Compound	Symmetry	System	Method	vF (Fermi-surface average) [×10⁵ m/s]
Ta5Sb4	I4/m	r2SCAN structure	r²SCAN	4.33
hexagonal SrAlSi	No. 187	at the r2SCAN equilibrium geometry	LAK	6.43
orthorhombic NiAs2 (nickel diarsenide)	No. 61	r²SCAN geometry, a < b < c setting	r²SCAN	4.03
pyrite-type rhodium diselenide	-	at the r2SCAN equilibrium geometry	PBEsol	4.17
B2 YAg	-	at the r2SCAN equilibrium geometry	LAK	6.59
orthorhombic Ag3Sb	No. 59	at the r2SCAN equilibrium geometry, lattice constants ordered a < c < b	PBEsol	7.22
orthorhombic Mg2Cu	No. 70	r²SCAN geometry, a < b < c setting	PBEsol	9.18
CsCl-type ScAg	-	at the r2SCAN equilibrium geometry	PBEsol	5.16